Computed values

Q: What does PET-MAD-S 1.6+D3(BJ) (machine-learned potential) give for BaSnF6 (Fm-3m) (+1.6% (111) biaxial strain)?
A: The strain energy Es is 0.696 meV atom⁻¹ and the half-trace of the in-plane stress tensor (compression negative) is 0.293 GPa.

Task: estimate the PBEsol result for Cd7STe6 (I-4m2) (fixed Hg7STe6 cell).
Answer: direction-averaged hole mass mh (harmonic mean) 0.143 m_0

Task: estimate the HSE06 result for Sn2TiO4 (P4_2/mbc).
Answer: formation energy from the elements -2.07 eV atom⁻¹

Task: estimate the PBEsol result for Na2InAlS4 (I-4) (fixed Na2InAlSe4 cell).
Answer: calculated energy band gap 2.24 eV

Task: estimate the PET-OMAD-S (machine-learned potential) result for AlYMg2 (Fm-3m).
Answer: incompressibility 47 GPa

Task: estimate the PBEsol result for RhAl3 (P6_3/mmc).
Answer: volume per atom 15.2 A^3/atom

Q: What does PBEsol give for CaRuFeP2 (I-4m2)?
A: The lowest q = 0 optical phonon frequency ν_opt (minus sign if imaginary) is 185.4 cm⁻¹.

Task: estimate the r2SCAN result for Li2Ti3VO8 (P4_332) (remark: not the ground state).
Answer: VRH shear modulus G 73.02 GPa, VRH Young's modulus 185.0 GPa, elastic stiffness coefficient c11 204.4 GPa, elastic stiffness coefficient c12 96.03 GPa, elastic stiffness coefficient c44 89.15 GPa and largest local magnetic moment (spin contribution) 1.924 μ_B